Interstitial Si in stibnite Sb2S3 (space group Pnma) was studied in r2SCAN+rVV10 with HSE06 band edges (remark: a lower state may be missing), where its 0–0 transition energy for hole capture starting from charge state +3 equals 1.02 eV, its Franck–Condon relaxation energy on hole trapping by the +3 charge state equals 0.33 eV, its average phonon energy ⟨ħω⟩ for hole trapping at a defect of charge +3 equals 21 meV, its Huang–Rhys factor S (lower bound, hole capture, q = +3) equals 15.8, its classical hole capture barrier (q = +3) equals 0.37 eV and its free-to-bound emission linewidth at 300 K (hole capture in charge state +3) equals 0.31 eV.
Within RPBE//rev-vdW-DF2, SiHOC(CF3)(CHC(CF3)(O))(a) → SiOC(CF3)(CHC(CF3)(O))(a) + H(a) on iridium(100) (remark: not checked against measurements) is found to have a reaction energy with each species adsorbed separately of -0.54 eV.
Within HISS, an O vacancy near the interface of HfO2 on SiO2 on Si(110) (0.3 Å into amorphous SiO2 from interface 2 = first SiO2/HfO2 boundary, 1 Hf + 1 Si coordinated site) (remark: one site in one model; a metastable level in HSE06; includes a wider rearrangement of the stack; the same calculation in HSE06 missed its lab check) is found to have a +1/0 trap level above the silicon valence band edge of 0.74 eV.
a bilayer of GaSe-type Ga2SSe (Se-Ga-Ga-S from the bottom) on HfS2 midway between AbC AccA and AbC BaaB stacking (sites lettered from the bottom, anions in capitals, strained to a common lattice) was studied in optB86b-vdW (remark: not checked against measurements), where its electrostatic potential of the top vacuum region relative to the bottom one equals -209.4 mV.
An N atom (bonded to 2 C and Hf, and to Pd of the surface; one of 2 alike) of intact adsorbed Hf(NMe2)4 on pristine Pd(111) (θ = 0.95 nm⁻²) was studied in r2SCAN+rVV10, where its shortest N–C bond length equals 1.46 Å, its longest N-C bond distance equals 1.47 Å, its nitrogen–hafnium bond length equals 2.32 Å, its N(adsorbate)-Pd(surface) bond distance equals 2.09 Å and its z coordinate relative to the highest non-hydrogen atom of the slab without adsorbate equals 2.3 Å.
amorphous InGaZnO4 with one added Mn atom (charge state +3, averaged over cells) was studied in DD-PBE0 on r2SCAN geometries (remark: not checked against measurements; a learned potential made the glass; a lower path may be missing), where its ΔE‡ for 10 Å migration from the lowest-energy site equals 3.07 eV.
An In atom (with a share of the trapped electrons; neighbours O at 2.11, 2.15, 2.15 and 2.17 Å; nearest metal In at 2.99 Å; 1.99 Å from the defect) at an O vacancy holding one H (charge -1; as H on metal; the missing O was bonded to 4 In; nearest metals In at 2.0 Å, In at 2.0 Å, In at 2.5 Å, In at 2.5 Å and Zn at 3.4 Å) in In-Ga-Zn oxide (amorphous, 10:1:1 metal atomic ratio) was studied in HSE06 ΔSCF on r2SCAN geometries (remark: not checked against measurements; a learned potential made the glass; it may ionize in a larger cell; metals trap two of the electrons, and in HSE06 such forms are almost never as stable as charge +1; without the cell's charged background, about 0.2 eV higher per unit of positive charge), where its In 3d BE shift vs. mean In BE of the defect-free film equals -0.67 eV.
An ordered monolayer of the sulfonic acid C12H26O3S (R-SO3H → RSO3* + ½ H2, R = dodecyl) on pristine Ni(111) (1-molecule cell, 4.81 molecules/nm²) was studied in optB88-vdW on rev-vdW-DF2 geometries (remark: this kind of calculation missed its lab check; such changes were mostly too negative; noisy by about 0.05 eV), where its work function difference (coated minus uncoated) equals -0.47 eV.
Within RPBE//r2SCAN+rVV10, the reaction Al* + F* + Sn(acac)2(g) → Al(acac)* + SnF(acac)(g) at a top Al atom (originally bonded to 3 F and 3 O) on fluorinated α-Al2O3(0001) with 10.2 F/nm² (reconstructed surface, 1.37 nm² cell) (remark: not checked against measurements; the surface has many rebuilt forms, and lower ones may exist) is found to have a ΔE_uptake of the ligand of -1.40 eV.
the antipolar Pbca phase of Hf0.75Zr0.25O2 with La substituted on 12.5% of the cation sites and 3.12% of the O sites vacant for charge compensation (0 GPa, Hf21Zr7La4O62 quasirandom supercell, single configuration) was studied in HSE06 on r2SCAN+rVV10 geometries (remark: not checked against measurements), where its calculated electronic band gap (counting any defect levels) equals 5.47 eV.
an extra O atom in amorphous Ru50Ti50 (in one cell, at the highest saddle of the easiest endless path, with nearby atoms Ti 2.01, Ti 2.05, Ru 2.08, Ti 2.13, Ru 2.31 Å away) was studied in DFT (r2SCAN) (remark: a learned potential made the glass), where its atoms-in-molecules (AIM) net charge on the O atom equals -1.28 e, its approximate partial molar volume of oxygen (per atom) equals 6.4 Å^3 and its maximum host-atom displacement (Ru atom) equals 0.96 Å.
An O atom (neighbours Ga at 1.89 Å (which has 4 O), In at 2.23 Å (4 O), In at 2.26 Å (5 O), In at 2.46 Å (5 O); 3.45 Å from the defect) at an O vacancy holding one H (charge 0; as H on metal; the missing O was bonded to 2 In and 1 Ga; nearest metals Ga at 2.0 Å, In at 2.1 Å, In at 2.2 Å, In at 3.2 Å and Zn at 3.3 Å) in amorphous In-Ga-Zn oxide (In:Ga:Zn = 1:2:1) was studied in LAK on r2SCAN geometries (remark: a learned potential made the glass; it may ionize in a larger cell; this form is never the stable one in HSE06), where its N_s↑ − N_s↓ in the atom's PAW sphere equals 0.019 electrons and its p spin population ρ_p inside the atom's PAW sphere equals 0.085 electrons.
the reaction CuI* + H* → Cu* + HI* on Al/Cu-terminated η2-CuAl(001) (axes b < c < a) was studied in harmonic transition-state theory on optB88-vdW//rev-vdW-DF2 (remark: the same calculation in rev-vdW-DF2 missed its lab check on barriers; no saddle, and the path may rise further), where its log10 of the forward rate coefficient in s⁻¹ per surface site at 200 °C, for unit coverages of the reactants equals -9.3, its log10 of the forward rate coefficient in s⁻¹ per surface site at 300 °C, for unit coverages of the reactants equals -5.4, its log10 of the forward rate coefficient in s⁻¹ per surface site at 400 °C, for unit coverages of the reactants equals -2.6 and its log10 of the reverse rate coefficient in s⁻¹ per surface site at 300 °C, for unit coverages of the reacting species equals 12.2.
the reaction Sc(Me-amd)3* → Sc(Me-amd)2* + Me-amd* on Al/Sc-terminated Al3Sc(111) precovered with 2.0 Me-amd per nm² (2.03 nm² cell, Me-amd: N,N'-dimethylacetamidinate) was studied in optB88-vdW//rev-vdW-DF2 (remark: the same calculation in rev-vdW-DF2 missed its lab check on clean surfaces' barriers; the layer rearranges into a higher form than its reference, and a lower one may exist), where its activation barrier relative to the adsorbed reactant equals 0.93 eV.
Within RPBE, Ag diffusion along the Σ17 (410)[001] symmetric tilt grain boundary in fcc Cu (remark: the same calculation in r2SCAN missed its lab check) is found to have a diffusion activation energy along [1-40], including any defect formation of 1.80 eV.
Within LAK on r2SCAN geometries, an O atom (neighbours Ga at 1.89 Å (which has 4 O), Zn at 1.91 Å (3 O), Zn at 2.08 Å (4 O), Zn at 2.11 Å (4 O); 2.95 Å from the defect) at an O vacancy holding one H (charge +1; as H on metal; the missing O was bonded to 1 Ga and 2 Zn; nearest metals Ga at 1.8 Å, Zn at 1.9 Å, Zn at 2.6 Å, Zn at 3.4 Å and Ga at 3.4 Å) in amorphous gallium-zinc oxide (1:2 Ga:Zn) (remark: such values missed their lab check; a learned potential made the glass) is found to have an electric quadrupole coupling constant C_Q of the O-17 nucleus of 2.08 MHz and an EFG asymmetry parameter η of 0.83.
Within hybrid DFT (HSE06), Ga on As's site next to S on As's site in zinc-blende GaAs (space group F-43m) (charge +1, spin 1, about Cs symmetry, nucleus: As with 4 Ga at 2.45 to 2.47 Å, 4.02 Å from the atom with the most spin, mean of 2 alike) (remark: the ground state is unsure; the isotropic part lacks core polarization; in a test radical the isotropic part was over 25% off the all-electron value) is found to have a ⁷⁵As principal hyperfine coupling constant of smallest magnitude of 6.08 MHz, a principal HFCC A(⁷⁵As), intermediate in magnitude of 7.43 MHz and a ⁷⁵As principal hyperfine coupling constant of largest magnitude of 42.3 MHz.
The band of the antisymmetric Zn-O stretch of O bonded to Al and two Zn (one mode per cell) at the reacting site after the step O-AlCl2* + H2O → O-AlCl(OH)* + HCl (earlier: AlCl3 monomer binds at O-H and loses Cl as HCl) on OH-terminated amorphous InGaZnO4 (6.9 OH nm⁻²) (cell area 1.2 nm²) was studied in r2SCAN+rVV10 (remark: one small patch, and a learned potential made the glass; noisy force constants; the product may have lower forms), where its Cartesian force constant of the bonded pair projected onto the bond axis equals 7.5 eV/Å².
Within rev-vdW-DF2, the dissociation of adsorbed MoOCl4 into adsorbed MoOCl3 and Cl on B-precovered Mo(321) (16.2 B atoms per nm²) (surface cell area 1.11 nm²) (remark: this method missed its lab check on clean surfaces' barriers; the search may have missed a lower arrangement of the layer) is found to have a TS energy vs. gas-phase reactant of -3.85 eV and a ΔE_a,app (covered − clean), with gas-phase reference states of 2.94 eV.
Within PBEsol (partly with r2SCAN force constants) + T-matrix, Mn on C's site in 3C-SiC (space group F-43m) (charge +2, 3 unpaired electrons, Mn relaxed off the site, like an interstitial beside a vacancy) (remark: not checked against measurements; the defect's scattering is probably a little low; a charged defect's resonance can depend on the cell's size; leaves out scattering by the defect's spin or reorientation; from a small supercell, whose images affect the defect strongly) is found to have a lowest phonon scattering resonance frequency (sharp or broad) from phase-shift analysis of 3.7 THz.
Within optB88-vdW//rev-vdW-DF2, the surface reaction CH3CH2OH_ads → CH3CHOH_ads + H_ads on Rh(111) with 3.0 × 10¹⁴ cm⁻² of preadsorbed PF3 (surface cell area 1.01 nm²) (remark: the same calculation in rev-vdW-DF2 missed its lab check on clean surfaces' barriers; any barrier to entering the layer is left out) is found to have a TS energy vs. gas-phase reactant of -0.25 eV.
Within hybrid DFT (HSE06), Fe on Ga's site next to Sc on Ga's site in wurtzite GaN (space group P63mc) (charge +1, spin 2, about C1 symmetry, nucleus: Ga with 4 N at 1.93 to 2.00 Å, 3.18 Å from the atom with the most spin) (remark: the isotropic part lacks core polarization) is found to have a gallium-69 hyperfine parameter along the principal axis of weakest coupling of 15.6 MHz, a ⁶⁹Ga A-tensor eigenvalue of intermediate magnitude of 16.0 MHz and a ⁶⁹Ga principal hyperfine coupling constant (largest in magnitude) of 20.3 MHz.
Within HSE06 (partly with r2SCAN force constants) + T-matrix, arsenic-site bromine in zinc blende InAs (net charge +2 e) (remark: not checked against measurements; the defect's scattering is probably a little low; a charged defect's resonance can depend on the cell's size) is found to have a lowest phonon scattering resonance frequency (sharp or broad) from phase-shift analysis of 2.5 THz.
Within optB88-vdW on rev-vdW-DF2 geometries, an ordered monolayer of the carboxylic acid C7H6O2 (R-COOH → RCOO* + H*, R = phenyl, H* on a surface anion) on bare AlN(10-10) (3.24 molecules per nm², 1 per cell) (remark: this kind of calculation missed its lab check; such changes were mostly too negative) is found to have a work function change upon coating (vacuum level shift, no band bending) of -1.77 eV.